| compound | symmetry | case | functional | remark | result |
|---|---|---|---|---|---|
| tetragonal Nb2Rh2InSb | I-42d, no. 122 | electron carriers | HSE06 + spin-orbit coupling | - | absolute Seebeck coefficient S(T = 600 K) at doping level N = 1e+18 cm⁻³ -551 uV/K; absolute Seebeck coefficient S(T = 600 K) at doping level N = 1e+19 cm⁻³ -355 uV/K; absolute Seebeck coefficient S(T = 600 K) at doping level N = 1e+20 cm⁻³ -173 uV/K; absolute Seebeck coefficient S(T = 600 K) at doping level N = 1e+21 cm⁻³ -64 uV/K |
| tetragonal ordered Mg0.5Zn0.5S | I-42d, no. 122 | - | DFT-r2SCAN | - | Kurtz–Perry effective second-harmonic generation coefficient d_KP 3.85 pm/V; largest second-harmonic generation d coefficient for all-parallel polarisations 5.26 pm/V; nonlinear optical Miller delta δ_M 0.089 pm/V |
| triclinic FeC6H2O4N2·2H2O | P-1, no. 2 | - | r²SCAN+rVV10 | - | maximum phonon frequency 3529 cm^-1; maximum ω_LO(Γ) 3529 cm^-1; arithmetic mean of the phonon frequencies 951 cm^-1; first-moment Debye temperature 1825 K; width of the largest phonon bandgap 1459 cm^-1; phonon zero-point energy E_ZP 176.9 meV/atom |
| rhombohedral Li3Sc3ZrSe8 | R-3m, no. 166 | - | DFT-r2SCAN | - | Se c-axis RMS displacement at 298 K 0.097 angstrom; root mean square atomic displacement (Se, ⊥ c, 298 K) 0.091 angstrom |
| monoclinic Ca2Ga2GeO7 | P21, no. 4 | p-type carriers | r²SCAN + spin-orbit coupling | The holes are so heavy that they may hop rather than move in bands, which the calculation assumes | (S²σ/τ)_max at T = 300 K 5.9 ×10¹⁰ W/(m K² s); (S²σ/τ)_max at T = 600 K 9.4 ×10¹⁰ W/(m K² s); (S²σ/τ)_max at T = 900 K 9.9 ×10¹⁰ W/(m K² s) |
| Tm(OH)2Cl | P21/m | electrons | r²SCAN + spin-orbit coupling | - | (S²σ/τ)_max at T = 300 K 4.4 ×10¹⁰ W/(m K² s); (S²σ/τ)_max at T = 600 K 12 ×10¹⁰ W/(m K² s); (S²σ/τ)_max at T = 900 K 22 ×10¹⁰ W/(m K² s) |
| LiNdP4O12 | C2/c | at 300 K | DFT-r2SCAN | - | phononic part of the thermal conductivity 3.3 W m-1 K-1; lattice thermal conductivity without isotope scattering 3.3 W m-1 K-1; lattice thermal conductivity including grain-boundary scattering (100 nm grains) 2.3 W m-1 K-1; phononic thermal diffusivity 1.6 mm²/s; volumetric heat capacity at constant volume 2.04 MJ/(m³ K); heat-capacity-weighted anharmonic linewidth-to-frequency ratio in percent 1.7 |
| hexagonal Sr2Mg17 | P63/mmc, no. 194 | - | DFT-r2SCAN | - | Δa/a_0 in percent at a ΔV/V_0 of 1% 0.34; Δc/c (%) per 1% ΔV/V 0.32 |
| monoclinic NiTeO4 | P21/c, no. 14 | 300 K | r²SCAN+U | - | upper cut-off frequency enclosing 50% of the integrated spectral thermal conductivity κ(ω) 92 cm^-1; upper cut-off frequency enclosing 90% of the integrated spectral thermal conductivity κ(ω) 200 cm^-1 |
| Mo3Te2Se4 | P3m1 | - | r²SCAN and r²SCAN+rVV10 | - | ion-clamped dielectric constant 13.5; ε_ion 0.59; index of refraction 3.68; Δn 1.611; reflectance R (hν < E_g) 0.328; electronic polarizability α_e 39.7 Å³ per formula unit |
| FeTiTe | F-43m | electrons | r²SCAN + spin-orbit coupling | The undoped crystal's own electrons and holes change the coefficient by 10 μV/K or more up to 10¹⁸ per cm³ at 900 K, and the second set's often at heavier doping and lower temperature too. Those values hang on the gap, and on giving electrons and holes the same relaxation time. r2SCAN usually makes a gap too narrow | absolute Seebeck coefficient S(T = 600 K) at doping level N = 1e+18 cm⁻³ -666 uV/K; absolute Seebeck coefficient S(T = 600 K) at doping level N = 1e+19 cm⁻³ -469 uV/K; absolute Seebeck coefficient S(T = 600 K) at doping level N = 1e+20 cm⁻³ -279 uV/K; absolute Seebeck coefficient S(T = 600 K) at doping level N = 1e+21 cm⁻³ -145 uV/K |
| monoclinic LiSr2Fe2N3 | C2/c, no. 15 | 300 K | DFT-r2SCAN | - | upper cut-off frequency enclosing 50% of the integrated spectral thermal conductivity κ(ω) 69 cm^-1; upper cut-off frequency enclosing 90% of the integrated spectral thermal conductivity κ(ω) 159 cm^-1 |